crystal, space group, system, theory, result
Bi2Te2O7, C2/m, "+2% uniaxial strain along [100], other dimensions held", GGA-PBEsol, elastic strain energy 2.990 meV/atom; tension-positive uniaxial stress 2.879 GPa
GaCu2La, R-3m, -, MACE-MPA-0 (machine-learned potential), lowest ω_opt(Γ) (< 0 if imaginary) 41.14 cm^-1